DFT results

[Hg(C2H8N2)(H2O)4]²⁺(aq), octahedral, singlet, ligand bound by 2 amine N; ligand, in any protonation state: ethylenediamine
functional: B3LYP-D4/C-PCM with 12 explicit outer waters
average Hg–N(amine) bond length: 2.354 Å
d_avg(Hg–OH₂): 2.514 Å
number of H-bonds donated to outer-shell waters: 12
number of hydrogen bonds accepted from outer-sphere water molecules: 4